r2SCAN gives Tl2TiF6 (space group P-3m1) a bulk modulus of 35 GPa.
r2SCAN gives Sc2C (space group P-3m1) a shear modulus of 35 GPa and a Young's modulus of 91 GPa.
Boltzmann equation in r²SCAN predicts that Ga2SnTe (space group I-42d) has a share of the lattice thermal conductivity that is tunnelling between modes at 300 K by the Boltzmann equation in r2SCAN of 1.45 %, a ratio of the best direction's lattice thermal conductivity to the worst's at 300 K by the Boltzmann equation in r2SCAN of 1.13, a lattice thermal conductivity in its worst direction at 300 K by the Boltzmann equation in r2SCAN of 8.15 W/(m K), a mean width of the phonons, as a share of their frequency, at 300 K by the Boltzmann equation in r2SCAN of 1.14 % and a mean lattice thermal conductivity at 300 K by the Boltzmann equation in r2SCAN of 8.84 W/(m K).
r2SCAN predicts that SrSi2B2O8 (space group Pnma) has a formation energy of -3.00 eV per atom.
r2SCAN gives AgCdAlTe3 (space group Cm) a magnetic moment of 0.00 μB per atom.
r2SCAN gives ScCrTeO6 (space group P321, #150) a density of 5.31 g/cm³, an energy above competing phases of 9 meV/atom and a cohesive energy of 5.26 eV/atom.
r²SCAN+D4 gives I-Cu2WS4 (space group I-42m) a bulk modulus of 30 GPa.
r2SCAN predicts that ThFe2SiC (space group Cmcm, #63) has a magnetic moment of 0.00 μB per atom.
strained cells' levels (r²SCAN, without spin-orbit coupling) gives Cu2Al2Te3Se (space group C2, #5) a holes' deformation potential of 1.2 eV.
r2SCAN gives Ba2MnZn2As2O2 (space group I4/mmm, #139) a formation energy of -1.56 eV per atom.
DFT (r²SCAN+U) gives Li3CrO4 (lithium chromate(V)) (space group Pmn21, #31) (start: r²SCAN+U) a band gap of the r2SCAN+U run from which G0W0 starts of 0.70 eV.
r2SCAN gives the (100) surface plane of anosovite-type tantalum(V) nitride a surface energy of 1.44 J/m².
PBEsol predicts that the (101) surface of MnP-type WP (space group Pnma) has a surface energy of 1.78 J/m².
r2SCAN predicts that Ti4ZnGa5 (space group P4/m, #83) has a bulk modulus of 121 GPa.
r2SCAN gives the (301) surface plane of ordered Sn0.5Si0.5O2 (space group I-4, #82) (remark: may be polar) a surface energy of 1.20 J/m².
HSE06 gives Sr6YGa(BO3)6 (space group R-3, #148) (temperature: 300) a lattice thermal conductivity along c at 300 K by the Boltzmann equation in HSE06 of 1.87 W/(m K).
r²SCAN+rVV10 predicts that HoAu3Al7 (space group R-3c, #167) has a density of 8.10 g/cm³, an energy above competing phases of -12 meV/atom and a states at Fermi level of 0.18 per eV per atom.
r2SCAN gives SrRh2P2 (space group I4/mmm, #139) a phonon-limited resistivity at 300 K along the best direction in r2SCAN of 34.40 μΩ cm, a ratio of the highest to the lowest resistivity by direction in r2SCAN of 1.30, a phonon-limited resistivity at 77 K by Ziman's formula in r2SCAN of 5.83 μΩ cm, a rise of the phonon-limited resistivity with temperature at 300 K of 0.370 % per K, a Drude lifetime of the electrons at 300 K in r2SCAN of 6.9 fs and a plasma energy in r2SCAN of 4.35 eV.
r²SCAN+U+rVV10 gives KCu2H3P2O8F2 (space group C2/m, #12) (remark: the magnetic order is undecided) a magnetic moment of 0.11 μB per atom.
r²SCAN+rVV10 gives Mg2AsN3 (space group Cmc21, #36) a shear modulus of 77 GPa and a Young's modulus of 195 GPa.
r2SCAN predicts that BiBO3 (space group P21/c) has a density of 6.77 g/cm³, an energy above competing phases of 0 meV/atom and a cohesive energy of 5.38 eV/atom.
HSEsol gives ordered CdSe0.5S0.5 (space group P3m1, #156) a volume of 26.2 Å³ per atom.
a fit to the RPA's screening (on r²SCAN's bands) gives wurtz-stannite Ag2CdGeS4 an inverse range of the screening of 1.25 Å⁻¹.
HSE06 gives Hf(CN2)2 (space group Pbcn) a lattice thermal conductivity in its best direction at 300 K by the Boltzmann equation in HSE06 of 2.88 W/(m K).